Simulation summary

bare ruthenium(0001), reaction Hf(NMe2)4 → C8H23HfN4* + H* (by C-H scission; Hf(NMe2)4 = tetrakis(dimethylamido)hafnium) at a full inhibitor layer of butylsilane (bound by SiH3(nBu) → SiC4H10* + H2; 6.3 per nm²), in-plane cell area 1.57 nm², pressure of the gas 10 Pa by transition-state theory on rev-vdW-DF2//r²SCAN+rVV10 (remark: not checked against measurements; a surface atom is drawn up, over an unknown barrier; from a constrained structure, not a true saddle; the final products' energy is unknown; the inhibitors move aside, over an unknown barrier; the reference layer relaxed to a lower form; with estimated vibrations) -> lg(r_net / s⁻¹) per site, competing pathways excluded, T = 150 °C -87.5, lg(r_net / s⁻¹) per site, competing pathways excluded, T = 250 °C -72.1, lg(r_net / s⁻¹) per site, competing pathways excluded, T = 350 °C -61.6
amorphous HfO2 surface bearing 6.7 OH groups per nm², reaction Hf(NMe2)4 → HfC8H24N4(H)* (in which the surface's O-H bond parts, with what it took from the surface in brackets; Hf(NMe2)4 = tetrakis(dimethylamido)hafnium) at a full inhibitor layer of butyltrihydroxysilane (bound by Si(nBu)(OH)3 + OH* → SiC4H11O3* + H2O; 4.2 per nm²), less one molecule per cell,, in-plane cell area 1.19 nm², pressure of the gas 10 Pa by transition-state theory on ωB97M-V//r²SCAN+rVV10 (remark: not checked against measurements; from a constrained structure, not a true saddle; one patch of a glass that a learned potential made; the product can fall back, so it assumes a further step that takes 1 s; the reference layer relaxed to a lower form; with estimated vibrations) -> lg(r_net / s⁻¹) per site, competing pathways excluded, T = 150 °C -1.3, lg(r_net / s⁻¹) per site, competing pathways excluded, T = 250 °C -5.0, lg(r_net / s⁻¹) per site, competing pathways excluded, T = 350 °C -7.5
methylated a-SiO2 (SiOCH model) with 2.8 Si-CH3 and 1.4 OH per nm², reaction O-[C3H9Si]* + Ni(dmap)2 → O-Ni(dmap)* + [C3H9Si]dmap (Ni(dmap)2 = bis(1-dimethylamino-2-propoxo)nickel) at a full inhibitor layer of (dimethylamino)trimethylsilane (bound by SiMe3(NMe2) + H* → SiC3H9* + C2H7N; 0.7 per nm²), in-plane cell area 1.45 nm², pressure of the gas 10 Pa by transition-state theory on ωB97M-V//r²SCAN+rVV10 (remark: not checked against measurements; an unconfirmed saddle; one patch of a glass that a learned potential made; the separated products may be too high; the slab may have a lower form; with estimated vibrations) -> lg(r_net / s⁻¹) per site, competing pathways excluded, T = 150 °C -14.3, lg(r_net / s⁻¹) per site, competing pathways excluded, T = 250 °C -11.8, lg(r_net / s⁻¹) per site, competing pathways excluded, T = 350 °C -10.1
bare tungsten(110), reaction [C6H12BO2]* + HfCl4 → Cl* + [C6H12BO2]HfCl3* at a full inhibitor layer of pinacolborane (bound by HBpin → BC6H12O2* + ½ H2; 2.7 per nm²), in-plane cell area 1.48 nm², pressure of the gas 10 Pa by transition-state theory on r²SCAN+rVV10 (remark: not checked against measurements; from a constrained structure, not a true saddle; the top may be a constrained point on the way into the layer; with estimated vibrations) -> lg(r_net / s⁻¹) per site, competing pathways excluded, T = 150 °C -20.4, lg(r_net / s⁻¹) per site, competing pathways excluded, T = 250 °C -16.7, lg(r_net / s⁻¹) per site, competing pathways excluded, T = 350 °C -14.2
bare TiN(100) surface, reaction MoO2(acac)2 → C10H13MoO6* + H* (by C-H scission, on the surface's metal atoms; MoO2(acac)2 = bis(acetylacetonato)dioxomolybdenum) at a full inhibitor layer of aniline (bound by aniline → C6H6N* + ½ H2; 4.5 per nm²), in-plane cell area 1.78 nm², pressure of the gas 10 Pa by transition-state theory on rev-vdW-DF2//r²SCAN+rVV10 (remark: not checked against measurements; from a constrained structure, not a true saddle; its electronic state is in doubt; the final products' energy is unknown; with estimated vibrations) -> lg(r_net / s⁻¹) per site, competing pathways excluded, T = 150 °C -41.5, lg(r_net / s⁻¹) per site, competing pathways excluded, T = 250 °C -34.7, lg(r_net / s⁻¹) per site, competing pathways excluded, T = 350 °C -30.0
bare copper(111), reaction HfCl4 → HfCl3* + Cl* at a full inhibitor layer of 1,2-ethanedithiol (bound by ethanedithiol → C2H5S2* + ½ H2; 6.1 per nm²), less one molecule per cell,, in-plane cell area 1.48 nm², pressure of the gas 10 Pa by transition-state theory on rev-vdW-DF2//r²SCAN+rVV10 (remark: not checked against measurements; a surface atom is drawn up, over an unknown barrier; an unconfirmed saddle; the product can fall back, so it assumes a further step that takes 1 s; the reference layer relaxed to a lower form; with estimated vibrations) -> lg(r_net / s⁻¹) per site, competing pathways excluded, T = 150 °C -22.5, lg(r_net / s⁻¹) per site, competing pathways excluded, T = 250 °C -20.4, lg(r_net / s⁻¹) per site, competing pathways excluded, T = 350 °C -19.0